{"formula": "O at an interstitial site in amorphous In-Zn oxide (In:Zn = 1:3 at. ratio)", "case": "at a site where it rests at charge 0 as a peroxide ion, with O bonded to Zn at 2.00 Å, Zn at 2.08 Å, Zn at 2.22 Å, and O bonded to Zn at 2.04 Å, In at 2.13 Å, Zn at 2.13 Å", "xc": "HSE06", "remark": "a learned potential made the glass; not checked against measurements, and a related check on crystals missed; a single hole may be bound too weakly; one site in one model; a lower form of another sort isn't counted", "effective correlation energy U [eV]": -0.48}
{"formula": "an interstitial O2 molecule in amorphous In2O3", "case": "at a site beside a void where it rests at charge 0 as a triplet O2 molecule, with O bonded to no metal, and O bonded to In at 2.62 Å", "xc": "r²SCAN", "remark": "a learned potential made the glass; not checked against measurements, and a related check on crystals missed; one site in one model; in a larger cell the conduction band may take its electrons", "effective correlation energy U [eV]": -0.36}
{"formula": "N vacancy near the interface of Si3N4 deposited on the polar faces of GaN", "case": "1.4 Å deep in a-Si3N4 on N-face GaN (000-1), interface 2, 3 Si neighbours", "xc": "r²SCAN", "remark": "one site in one model; not converged with the cell's size; the same calculation in HSE06 missed its lab check", "effective correlation energy U (charge 0) [eV]": -0.99}
{"formula": "(O2)_i in amorphous In–Ga–Zn–O (In:Ga:Zn = 3:1:2)", "case": "at a site beside a void where it rests at charge 0 as a triplet O2 molecule, with O bonded to In at 2.64 Å, and O bonded to In at 2.53 Å, In at 2.59 Å", "xc": "r²SCAN", "remark": "a learned potential made the glass; not checked against measurements, and a related check on crystals missed; one site in one model", "effective correlation energy U [eV]": -0.21}